1. gaseous LaCl2(OEt), name: dichloro(ethoxo)lanthanum: G0W0@ωB97X-D3(BJ)//ωB97X-D3(BJ) (remark: not checked against measurements) vertical ionization energy from occupied level 1 (counted from the HOMO, degenerate levels as one) 10.4 eV, vertical ionization energy from occupied level 2 (counted from the HOMO, degenerate levels as one) 11.0 eV, vertical ionization energy from occupied level 3 (counted from the HOMO, degenerate levels as one) 11.1 eV, vertical ionization energy from occupied level 4 (counted from the HOMO, degenerate levels as one) 11.2 eV, vertical ionization energy from occupied level 5 (counted from the HOMO, degenerate levels as one) 11.6 eV, vertical ionization energy from occupied level 6 (counted from the HOMO, degenerate levels as one) 11.8 eV
2. gaseous AlMe3(PMe3), name: trimethyl(trimethylphosphine)aluminium: G0W0@ωB97X-D3(BJ)//ωB97X-D3(BJ) vertical ionization energy from occupied level 1 (counted from the HOMO, degenerate levels as one) 9.1 eV
3. gaseous CI, name: iodomethylidyne radical: G0W0@ωB97X-D3(BJ)//ωB97X-D3(BJ) (remark: not checked against measurements) vertical ionization energy from occupied level 1 (counted from the HOMO, degenerate levels as one) 8.9 eV, vertical ionization energy from occupied level 2 (counted from the HOMO, degenerate levels as one) 11.0 eV, vertical ionization energy from occupied level 3 (counted from the HOMO, degenerate levels as one) 11.1 eV, vertical ionization energy from occupied level 4 (counted from the HOMO, degenerate levels as one) 11.5 eV, vertical ionization energy from occupied level 5 (counted from the HOMO, degenerate levels as one) 11.6 eV, vertical ionization energy from occupied level 6 (counted from the HOMO, degenerate levels as one) 12.1 eV
4. gaseous Ni(PF3), name: (trifluorophosphine)nickel: G0W0@ωB97X-D3(BJ)//ωB97X-D3(BJ) (remark: not checked against measurements) vertical ionization energy from occupied level 1 (counted from the HOMO, degenerate levels as one) 7.5 eV, vertical ionization energy from occupied level 2 (counted from the HOMO, degenerate levels as one) 7.6 eV, vertical ionization energy from occupied level 3 (counted from the HOMO, degenerate levels as one) 8.1 eV, vertical ionization energy from occupied level 4 (counted from the HOMO, degenerate levels as one) 13.0 eV, vertical ionization energy from occupied level 5 (counted from the HOMO, degenerate levels as one) 15.3 eV, vertical ionization energy from occupied level 6 (counted from the HOMO, degenerate levels as one) 15.7 eV
5. gaseous Zr(OH)2, name: dihydroxozirconium: G0W0@ωB97X-D3(BJ)//ωB97X-D3(BJ) (remark: not checked against measurements; a ground state's spin is unsure) vertical ionization energy from occupied level 1 (counted from the HOMO, degenerate levels as one) 6.4 eV, vertical ionization energy from occupied level 2 (counted from the HOMO, degenerate levels as one) 6.6 eV, vertical ionization energy from occupied level 3 (counted from the HOMO, degenerate levels as one) 11.5 eV, vertical ionization energy from occupied level 4 (counted from the HOMO, degenerate levels as one) 12.0 eV, vertical ionization energy from occupied level 5 (counted from the HOMO, degenerate levels as one) 15.6 eV, vertical ionization energy from occupied level 6 (counted from the HOMO, degenerate levels as one) 17.1 eV
6. gaseous SnF4(CO), name: carbonyltetrafluorotin: G0W0@ωB97X-D3(BJ)//ωB97X-D3(BJ) vertical ionization energy from occupied level 1 (counted from the HOMO, degenerate levels as one) 14.9 eV
7. gaseous W(CO)3(N2), name: tricarbonyl(dinitrogen)tungsten: G0W0@ωB97X-D3(BJ)//ωB97X-D3(BJ) (remark: not checked against measurements) vertical ionization energy from occupied level 1 (counted from the HOMO, degenerate levels as one) 7.8 eV, vertical ionization energy from occupied level 2 (counted from the HOMO, degenerate levels as one) 8.0 eV, vertical ionization energy from occupied level 3 (counted from the HOMO, degenerate levels as one) 14.1 eV, vertical ionization energy from occupied level 4 (counted from the HOMO, degenerate levels as one) 14.5 eV, vertical ionization energy from occupied level 5 (counted from the HOMO, degenerate levels as one) 15.0 eV, vertical ionization energy from occupied level 6 (counted from the HOMO, degenerate levels as one) 15.3 eV
8. gaseous Se(SiMe3)2, name: bis(trimethylsilyl)selenium: G0W0@ωB97X-D3(BJ)//ωB97X-D3(BJ) vertical ionization energy from occupied level 1 (counted from the HOMO, degenerate levels as one) 8.4 eV, vertical ionization energy from occupied level 2 (counted from the HOMO, degenerate levels as one) 9.7 eV, vertical ionization energy from occupied level 3 (counted from the HOMO, degenerate levels as one) 10.2 eV, vertical ionization energy from occupied level 4 (counted from the HOMO, degenerate levels as one) 11.0 eV, vertical ionization energy from occupied level 5 (counted from the HOMO, degenerate levels as one) 11.3 eV, vertical ionization energy from occupied level 6 (counted from the HOMO, degenerate levels as one) 13.6 eV
9. gaseous GaCl(PH3), name: chloro(phosphine)gallium: G0W0@ωB97X-D3(BJ)//ωB97X-D3(BJ) vertical ionization energy from occupied level 1 (counted from the HOMO, degenerate levels as one) 9.1 eV
10. gaseous PO, name: phosphorus monoxide: G0W0@ωB97X-D3(BJ)//ωB97X-D3(BJ) (remark: not checked against measurements) vertical ionization energy from occupied level 1 (counted from the HOMO, degenerate levels as one) 8.5 eV, vertical ionization energy from occupied level 2 (counted from the HOMO, degenerate levels as one) 13.2 eV, vertical ionization energy from occupied level 3 (counted from the HOMO, degenerate levels as one) 13.5 eV, vertical ionization energy from occupied level 4 (counted from the HOMO, degenerate levels as one) 13.9 eV, vertical ionization energy from occupied level 5 (counted from the HOMO, degenerate levels as one) 14.2 eV, vertical ionization energy from occupied level 6 (counted from the HOMO, degenerate levels as one) 17.8 eV
11. gaseous ZnEt(OH), name: ethyl(hydroxo)zinc: G0W0@ωB97X-D3(BJ)//ωB97X-D3(BJ) vertical ionization energy from occupied level 1 (counted from the HOMO, degenerate levels as one) 10.1 eV
12. gaseous ZnEt2(OH2), name: aquadiethylzinc: G0W0@ωB97X-D3(BJ)//ωB97X-D3(BJ) vertical ionization energy from occupied level 1 (counted from the HOMO, degenerate levels as one) 8.4 eV